| Crystal | Symmetry | Case | Functional | Remark | Result |
|---|---|---|---|---|---|
| iron monoaluminide (FeAl) | Pm-3m, No. 221 | platinum on the iron site, 25% Pt substitution | r2SCAN | doubtful: the cells may be in different spin or electronic states, so their differences needn't come from the stated change | unit cell dimension a 2.967 Å; average bond length at the dopant site (8 nearest neighbors) 2.569 Å; relative change in volume per atom 12.81 % |
| Y2HoCs3Se6 | C2/m | - | PET-OMat-S+D3(BJ) (machine-learned potential) | - | K_0 38 GPa |